First-principles data

Q: What does transition-state theory on optB88-vdW//r2SCAN+rVV10 (no better than guessing on published processes) give for the initial uptake of tetrakis(dimethylamido)hafnium after the inhibitor acetylacetone (enol) (100 Pa; a layer with a one-molecule gap in each cell wherever it stays) on bare W(110) versus β-Si3N4(0001) with 6.0 OH and 6.0 NH per nm² (precursor at 10 Pa) (remark: r2SCAN+rVV10 missed its lab check on sticking probabilities; first steps on ideal surfaces, not a film's selectivity; the slab has a lower form; this approach missed its lab check on selectivity; uptake on W(110) is rough)?
A: The log10 of the uptake rate on W(110) over that on hydroxylated Si3N4 (150 °C) is -3.6, the log10 of the uptake rate on W(110) over that on hydroxylated Si3N4 (250 °C) is -4.9 and the log10 of the uptake rate on W(110) over that on hydroxylated Si3N4 (350 °C) is -5.8.